Computed values

At the DFT-PBEsol level, Al5As4P (space group I-4) shows a transverse speed of sound in a polycrystal of 3.427 km/s and an elastic Debye temperature of 402.6 K.